First-principles data

[PBEsol ΔSCF on r2SCAN+rVV10 geometries] Ru(0001) with 1 ML of H in fcc sites, C atom (in CHF2; bonded to H and 2 F, and to Ru of the surface) of reacted CF2 (turned into CHF2 (with H from the slab, on Ru)), adsorption density 0.99 nm⁻² (remark: not checked against measurements; other products may be lower): ΔEB(C 1s) relative to C bound to 2 F in CF2(g), with the adsorbate-free work function φ added to the Fermi-referenced EB = -5.90 eV
[r²SCAN] CaAuCd [Pnma, No. 62], r2SCAN cell and atomic positions, with c > a > b: Fermi velocity averaged over the Fermi surface = 6.96 ×10⁵ m/s
[LC-ωPBE-D3(BJ)/SMD//B3LYP-D4] the aqueous cleavage of the Si-Si bond of SiH2F-SiH3 (a cluster model of silicon) by HF2⁻, 3 further explicit waters, etchant at 1 mol/L, an alternative to the lowest path found, associative path (remark: this method missed its lab check; rough, as a constrained structure stands in for a saddle): Gibbs free energy barrier at 25 °C (largest rise from the reactants or any preceding minimum) = 88.1 kJ/mol
[r2SCAN+rVV10] hydroxylated alpha-phase Al2O3 (0001) with 15.3 × 10¹⁴ bridging OH groups per cm², C atom (bonded to 2 H, C and Al; one of 3 alike) of intact adsorbed AlEt3, adsorption density 0.73 nm⁻²: d_C-H = 1.10 Å, r(C-C) = 1.54 Å, d_C-Al = 2.01 Å, vertical offset Δz from the highest non-H atom of the pre-adsorption surface = 2.8 Å
[r²SCAN] Zr2Si [I4/mcm], Zr vacancy (remark: this method missed its lab check on diffusion in compounds; uses lower magnetic states in which it wasn't relaxed): Em in the basal plane = 1.76 eV, activation enthalpy of diffusion perpendicular to c, ΔHf + ΔHm, at stoichiometry and 300 °C = 5.58 eV, migration energy along the c axis = 1.76 eV, Ea of diffusion along [001], formation energy included, stoichiometric material at 300 °C = 5.58 eV
[ωB97M-V//ωB97X-D3(BJ)] gaseous SiH(CF3), name: hydrido(trifluoromethyl)silicon: adiabatic electron affinity = 1.65 eV
[r2SCAN+rVV10] (Ca, Zr) co-doped layered hexagonal AlN with 16.7% Ca and 16.7% Zr on the cation sites, layers held flat, relaxed lattice parameters and positions (zero stress), one Al32Ca8Zr8N48 SQS, no configurational averaging: CN_eff(N) = 4.1, d_mean(N), bond length = 2.017 Å
[PBEsol + dilute-defect thermodynamics] AuAl [P21/m, No. 11], 0.2 at.% Au-rich, unit cell with β = 92° (remark: the same calculation in r2SCAN missed its lab check on diffusion in compounds; a lower path may exist): effective activation energy for diffusion via Au vacancies along the b axis at 300 °C (formation + migration) = 2.23 eV, effective activation energy for diffusion along b via the Al antisite-vacancy pair at 300 °C (formation + migration) = 3.92 eV, effective activation energy for diffusion along b via the Au antisite-vacancy pair at 300 °C (formation + migration) = 1.05 eV, Q_eff for b-axis diffusion via divacancies at 300 °C, E_f + Em = 1.97 eV, Ea^eff (Al_i, b axis, 300 °C), formation + migration = 2.58 eV